First-principles data

formula, space group, system, functional, surface energy [J/m²]
Sc7Ga(AsO4)8, P-4m2, (1 1 4) face, r2SCAN, 1.53